Formula, Case, Method, Remark, Stable charge across the gap of β-Ga2O3 [e]
Al on Ga's site near the interface of amorphous Al2O3 on β-Ga2O3(-201), distance into β-Ga2O3 from interface 1: 0.5 Å, r2SCAN, one site in one model; shallow levels aren't counted, 0.00